Calculated properties

r²SCAN+rVV10 gives Re on Al's site in Al2SbAs (space group P-4m2) (an ordered alloy) (remark: the spin is unsure) an unpaired-electron count n_unp at a net charge of +2 of 2, an unpaired-electron count n_unp at a net charge of 0 of 0.0 and a m_loc(Re), q = +2, PAW-sphere projection of 1.61 Bohr magnetons. harmonic transition-state theory on RPBE//rev-vdW-DF2 gives the reaction Zr(CH3)2(Cp)* → Zr(CH3)(Cp)* + CH3* on Al-terminated D023-ZrAl3(110) a log10(k1/s⁻¹), forward step, T = 200 °C of 10.5, a log10(k1/s⁻¹), forward step, T = 300 °C of 10.9, a log10(k1/s⁻¹), forward step, T = 400 °C of 11.2 and a log10 of the reverse rate constant in s⁻¹ at 300 °C, per site at unit coverages of 5.2. r²SCAN predicts that Na solute at the Cu(111)∥bcc-Ta(110) CSL interface (one solute atom per 0.78 nm², matched at 14:10 surface cells, rotated by 10.2°, Ta strained by 3.1% and -2.7%) (remark: not checked against measurements; an idealized interface, with no sites tried inside the Ta; the conductor would break within itself first) has a ΔE_seg^s, bulk Cu substitutional site → Cu fracture surface (negative if segregation is favored) of -2.61 eV. HSE predicts that a defect pair of interstitial copper and a substitutional gallium impurity at the silicon site in α-quartz SiO2 (space group P3221) (charge -1, spin 1/2, about C1 symmetry) (remark: this charge is never the stable one) has a sum of Cu atomic spin populations of 0.35 electrons, a sum of Ga atomic spin populations of 0.00 electrons, a sum of O atomic spin populations of 0.43 electrons and a sum of Si atomic spin populations of 0.22 electrons. HSE gives Al on Si's site next to B on Si's site in 4H-SiC (space group P63mc) (in its lowest form at each charge) (remark: not checked against measurements) a relaxation volume ΔV_rel of the -1 charge state, Fermi energy at the valence band edge of 0.2 Å^3, a relaxation volume for q = -1, EF at the CBM of -0.2 Å^3, a strain derivative of the defect formation energy, dE_f/dε, for biaxial tension in the (001) plane, q = -1, EF at the VBM of 3 meV/%, a strain derivative of the defect formation energy for uniaxial stress along [100] (tensile strain positive), charge state -1, EF at the VBM, minimum over defect orientations of -15 meV/% and a max ∂E_form/∂ε for [100] uniaxial stress, tension positive, maximum taken over orientations, charge state q = -1, εF = VBM of 34 meV/%. LAK on r²SCAN geometries gives an O atom (bonded to 1 Ga and 3 Zn at 1.93 to 2.16 Å) in amorphous Ga-Zn oxide (Ga:Zn = 1:1) (defect-free, quenched sample 8) (remark: such values missed their lab check; a learned potential made the glass) a NQCC C_Q for ¹⁷O of 4.12 MHz. TASK on r²SCAN geometries gives crystalline GaAs (F-43m) containing 6.25 Hg_Ga impurities per hundred Ga sites (1.4×10²¹ cm⁻³) (periodic array of neutral dopants, at the undoped r2SCAN lattice, no spin-orbit coupling) (remark: not checked against measurements) a shift of the lowest VBM sublevel (doped − undoped) of -0.817 eV, a weight of the lowest split VBM level in the spectral function of 10 %, an energy shift upon doping of the second-lowest component of the split valence band maximum of 0.262 eV and a second-lowest-sublevel spectral weight of the split valence band edge Ev of 87 %. r²SCAN+rVV10 on rescaled rev-vdW-DF2 geometries gives atomic boron incorporated interstitially just below the (100)-oriented Rh surface (1.7 B atoms/nm², most stable site 2.15 to 4.3 Å deep) (remark: the same calculation in rev-vdW-DF2 missed its lab check on pure metals) an energy change on absorbing one boron atom from BH3 gas, leaving 3/2 H2 in the gas phase (negative if energy is released) of -1.26 eV and an energy with respect to surface-adsorbed B of 1.21 eV. RPBE gives substitutional W (Ni site) at the 1/2⟨110⟩ dislocation of edge character in cubic Ni (space group Fm-3m) (Burgers vector 1/2⟨110⟩, line along ⟨112⟩, glide plane (111), one defect per 8.7 Å of line) a distance between W and its closest neighboring atom in the bulk of 2.53 angstrom, a Löwdin charge of W in the bulk of -0.10 e and a Hirshfeld-projected atomic moment of tungsten at a bulk site, away from the dislocation of 0.17 Bohr magnetons. r²SCAN gives an O atom (bonded to 3 In and 1 Ga; 3.49 Å from the defect) at an O vacancy holding one H (charge -1; as H on metal; the missing O was bonded to 1 In and 2 Ga; nearest metals Ga at 1.7 Å, In at 1.9 Å, Ga at 2.1 Å, Ga at 3.1 Å and Ga at 3.6 Å) in amorphous In-Ga oxide (In:Ga = 1:5) (remark: not checked against measurements; a learned potential made the glass; metals trap two of the electrons, and in HSE06 such forms are almost never as stable as charge +1; without the cell's charged background, about 0.2 eV higher per unit of positive charge; with the core hole its sign may differ) an initial-state contribution to the O 1s binding energy shift from the average over O atoms in the defect-free film of 0.56 eV and an initial-state O 1s core-level binding energy shift relative to the same atom in the defect-free structure of -0.38 eV. PBEsol on r²SCAN geometries predicts that one impact of a neutral 50 eV Ar atom on HfO2(-111) (monoclinic, fluorinated, 18.3 F/nm²) (incident at 75° from the normal, on a line that passes 0.66 Å from F 1.8 Å above the top and 1.29 Å from F 1.0 Å above the top, slab at 0 K, at the moment of the greatest force on the projectile) (remark: not checked against measurements; one trajectory, not a mean) has a potential energy V (zero for the slab at rest with the projectile far away) of 10.32 eV. r²SCAN with a full core hole gives an O atom (of a hydroxyl; neighbours Ga at 1.98 Å (which has 5 O), In at 2.32 Å (5 O), In at 2.34 Å (5 O); H at 0.986 Å; 0.99 Å from the defect) at interstitial H (charge +1; as a hydroxyl; nearest metals Ga at 2.4 Å, In at 2.7 Å, In at 2.8 Å, Ga at 2.9 Å and Zn at 3.0 Å) in amorphous In-Ga-Zn oxide (In:Ga:Zn = 2:1:1) (1 eV broadening, energy scale calibrated to ZnO's measured peak) (remark: not checked against measurements; a learned potential made the glass) an O K-edge XANES peak height (absolute cross section, peak 1 of 4) of 0.70 Mb, an O K-edge XANES peak height (absolute cross section, 2nd of 4 peaks) of 1.26 Mb, a maximum cross-section of the 3rd of 4 peaks in the O K-edge absorption spectrum of 1.51 Mb and a σ_abs at the 4th of 4 O K-edge maxima of 0.36 Mb. r²SCAN predicts that an O atom (bonded to 4 In; to 2 In and 1 Ga without the defect; 2.61 Å from the defect) at interstitial H (charge -1; as H on metal; nearest metals Ga at 1.6 Å, In at 2.4 Å, In at 3.1 Å, In at 3.3 Å and Ga at 3.6 Å) in a-In-Ga-O (cation ratio In:Ga = 3:1) (remark: not checked against measurements; a learned potential made the glass; usually not the lowest form at this charge; includes a lasting rearrangement of the glass; without the cell's charged background, about 0.2 eV higher per unit of positive charge; with the core hole its sign may differ) has an initial-state contribution to the O 1s binding energy shift from the average over O atoms in the defect-free film of 0.19 eV and an initial-state O 1s core-level binding energy shift relative to the same atom in the defect-free structure of 0.30 eV. r²SCAN+rVV10 predicts that the etch step (*Ge)2(*GeH)Ge(SH) + HF(g) + H2O(g) → (*Ge)2GeF(SH) + *GeH2 + H2O(g) (HF breaking the Ge-Ge dimer bond, with H2O as the proton's relay) on Ge(100)-(2×1), with one SH and one H on each dimer, and every SH on the same side of the row (at a site where one Ge atom starts bonded to S at 2.26, Ge at 2.45, Ge at 2.46, Ge at 2.50 Å, 1.28 nm² cell) has a ZPVE correction to the activation barrier from the adsorbed state of -0.06 eV, a ΔZPE‡ (separated reactants → TS) of 0.12 eV, a zero-point correction to the co-adsorption energy of both molecules before reaction of 0.17 eV and a ΔE_ZPE for the reaction, from isolated reactants to isolated products of 0.02 eV. r²SCAN predicts that hexagonal AlN (P63mc) in which Ge substitutes for 1.39% of the Al (dopant concentration 6.7×10²⁰ cm⁻³) (periodic array of neutral dopants, at the undoped r2SCAN lattice) (remark: not checked against measurements) has an average relative lattice constant change expected on relaxing the supercell of 0.139 %, a c-axis strain εc for an unconstrained cell of 0.267 %, an eigenstrain perpendicular to the c axis of 0.076 %, a relative change in lattice parameter per unit dopant concentration of 2.09 Å^3 and a calculated energy gap change attributable purely to doping-induced lattice strain of -0.028 eV. HSE predicts that a defect pair of a substitutional boron impurity at the silicon site and a substitutional aluminum impurity at the silicon site in sinoite (Si2N2O) (charge -1, spin 1/2, about C1 symmetry, nucleus: O with 1 B at 1.46 Å and 1 Si at 1.61 Å, 2.42 Å from the atom with the most spin) has an isotropic part of the ¹⁷O hyperfine tensor of -25.2 MHz, a ¹⁷O dipolar hyperfine coupling T (A∥ = a_iso + 2T) of -6.57 MHz, a ¹⁷O quadrupole coupling constant of -6.53 MHz, a nuclear quadrupole coupling asymmetry η of 0.20, a Voronoi spin population of the atom of 0.037 electrons and a site-projected net spin of s character (PAW sphere) of 0.003 electrons. harmonic transition-state theory on optB88-vdW//rev-vdW-DF2 gives the reaction Al(C2H5)(dmap)* → Al(dmap)* + C2H5* on Al-terminated NiAl(100) (dmap: 1-dimethylamino-2-propoxide) (remark: the same calculation in rev-vdW-DF2 missed its lab check on barriers; the barrier may be far too high, as the path may not begin at the reactant's lowest pose; no saddle, as the path falls straight to the products) a log10(k1/s⁻¹), forward step, T = 200 °C of 9.3, a log10(k1/s⁻¹), forward step, T = 300 °C of 9.8, a log10(k1/s⁻¹), forward step, T = 400 °C of 10.1 and a log10 of the reverse rate constant in s⁻¹ at 300 °C, per site at unit coverages of 6.8. r²SCAN gives interstitial zinc in beta-Si3N4 (neutral) (remark: rough, as an atom is too loosely held to be harmonic) a Zn–N stretching force constant for the 3 nearest N neighbors of 1.0 eV/Å² and a Zn–Si stretching force constant for the 3 nearest Si neighbors of 2.2 eV/Å². r²SCAN+rVV10 gives the reaction Ga(CH3)3(g) + H* → Ga(CH3)2* + CH4(g) (exchange with a surface group; the molecule's C atom bonds to the surface group's H atom, and the rest of the molecule stays on the surface) at a surface In atom on H-terminated InN(0001) (H on three top atoms in four, 1.30 nm² cell) a difference in zero-point energy between the transition state and the adsorbed state of 0.01 eV, a difference in zero-point energy between the transition state and the separated reactants of 0.06 eV, a ZPE shift of the initial-state adsorption energy (before reaction) of 0.05 eV and a change in zero-point energy from the separated reactants to the separated products of 0.12 eV. r²SCAN predicts that an O atom (bonded to 3 Ga; 2.83 Å from the defect) at an O vacancy holding one H (charge -1; as H on metal; the missing O was bonded to 3 Ga; nearest metals Ga at 1.4 Å, Ga at 1.7 Å, Ga at 2.1 Å, Ga at 3.1 Å and Ga at 3.5 Å) in amorphous Ga2O3 (remark: such values missed their lab check; a learned potential made the glass; metals trap two of the electrons) has a NQCC C_Q for ¹⁷O of 5.05 MHz and an asymmetry parameter of the nuclear quadrupole interaction of 0.46. rev-vdW-DF2//r²SCAN+rVV10 gives the removal of one surface atom as IrO2(g) on Ir(100) surface carrying 10.2 adsorbed oxygen atoms per nm², with no termination before adsorption (1.18 nm² cell) (remark: not checked against measurements; a rebuilt layer, which a real surface needn't reach; an upper bound) a removal energy at the easiest site found, with any ligands taken from the surface of 4.78 eV. PBEsol ΔSCF on r²SCAN+rVV10 geometries gives an F atom (bonded to 2 Zn of the surface; one of 3 alike) of reacted NF3 (split into NO (with O from the slab, with no bond to the surface) and 3 × F (on Zn)) on fluorinated w-ZnO(10-10), 11.9 F nm⁻² (coverage 0.75 per nm²) (remark: its lab check passed, but had no case like this; the surface is metastable, as it has a lower form; other products may be lower) a F 1s core ionization energy (relative to the vacuum level of the surface with no adsorbate, calibrated using one experimental peak) of 691.18 eV. transition-state theory on PBEsol gives a single Au adatom at a square-microfacet (A-type) step on the Zr(0001) surface (remark: the same calculation in r2SCAN+rVV10 missed its lab check on barriers; only a scale, as the barrier is under 3 kT) a per-path rate constant for adatom hopping on the terrace at 400 °C of 8.6e+10 s⁻¹. r²SCAN+rVV10 gives a free-standing rutile (P42/mnm) GeO2(110) slab with 4 cation layers (2×1 cell, with 1 × (O added as a peroxide) on each face per 36 Å² cell) (remark: not checked against measurements; the k-mesh can miss a band edge) an ionisation energy I (mean of top and bottom faces) of 8.23 eV, an electron affinity averaged over both surfaces of 6.13 eV and a calculated band gap (counting any surface states) of 2.09 eV.